Simulation summary

formula & space group & system & functional & formation energy per atom [eV/atom] \\
\hline
tetragonal RuCoSi$_2$ & P4/mmm, No. 123 & - & PET-OMat-S (machine-learned potential) & -0.50 \\
ReNbS$_4$ & - & isolated sheet & PBE & -0.89 \\